1. amorphous SiO2 network, one N2 molecule: r2SCAN on r2SCAN+rVV10 geometries (remark: not checked against measurements; a learned potential made the glass) median of ETS − E_gas for permeation over 5 cells (TS: highest point of the easiest path through the glass, gas: free-gas reference state) 1.07 eV, migration barrier from the lowest-energy site to the highest saddle point on the most favorable path through the glass, median across 5 simulation cells 1.12 eV